Simulation summary

Compound & System & Method & Remark & out-of-plane IR intensity per cell [km/mol] \\
\hline
amorphous SiO2 with a surface OH density of 4.1 nm⁻² & band of the Si-O stretch of OH bonded to Si (3 modes per cell) at the reacting site before the step O-H* + Si(nPr)(OMe)3 → O-Si(nPr)(OMe)2* + MeOH, computational cell 1.5 nm² in area & DFT-PBEsol & not checked against measurements; one small patch, and a learned potential made the glass; less sure, as it couples to atoms that were held & 98 \\